intermetallic Ni2AgCuIn2 (P3m1), (11-20)-plane biaxial strain: -3% | r2SCAN+rVV10 | volume 14 Å³/atom
Sb2Al3P5 (I-4m2), at 3 GPa | DFT-LDA | lowest ω_opt(Γ) (< 0 if imaginary) -42.26 cm^-1
magnesium tin bromide MgSnBr6 (R-3), (0001)-plane biaxial strain: +3% | GW (G0W0 from HSE06) | calculated bandgap energy 3.2 eV
lithium oxide LiO (P42/mnm), under 6 GPa pressure | r2SCAN meta-GGA | unit-cell parameter a 4.432 angstrom | ρ_calc 2.218 g/cm³ | mean nearest-neighbour (NN) spacing 1.689 angstrom | min. O–1NN distance 1.508 angstrom | distance from oxygen to the furthest atom in its first coordination sphere 1.508 angstrom | volumetric change -10.61 %; vs measured: LiO (hexagonal, P63/mmc) at ambient pressure: density = 2.31 g/cm³ (298 K)
Sr5Te4Se (C2/m) | DFT (PBEsol) | calculated bandgap energy 1.6 eV
lithium indium sulfide LiInS2 (P-4m2) | PET-MAD-S 1.6+D3(BJ) (machine-learned potential) | G_VRH 18.44 GPa | Young's modulus (Voigt–Reuss–Hill average) 48.66 GPa | second-order elastic constant C11 89.47 GPa | second-order elastic constant C12 18.98 GPa | second-order elastic constant C13 34.97 GPa | second-order elastic constant C33 52.88 GPa
Sr2Ni4Si3Ge (Amm2) | MACE-MPA-0 (machine-learned potential) | formation energy per atom -0.6 eV atom⁻¹
barium tantalum oxide Ba2Ta2O7 (Imma), shear strain of +2.4% between the [001] and [010] directions | evGW0@r2SCAN | calculated Eg (direct) 5.097 eV